With r2SCAN+rVV10, we obtain for the reaction O-H* + HfCp(NMe2)3 → O-Hf(C5H5)(NMe2)2* + HNMe2 (HfCp(NMe2)3 = (cyclopentadienyl)tris(dimethylamido)hafnium) at a full inhibitor layer of 1,3-dimethylimidazol-2-ylidene (bound by IMe + H* → C5H9N2*; 0.7 per nm²) on a-SiO2 slab with 4.1 surface OH per nm² (1.45 nm² cell) (remark: not checked against measurements; an unconfirmed saddle; one patch of a glass that a learned potential made; the slab has a lower form) a transition-state energy (relative to the separated reactants) of -1.06 eV and a shift of the transition-state energy by the inhibitor (inhibited less uninhibited surface, each at its best site) of 0.53 eV.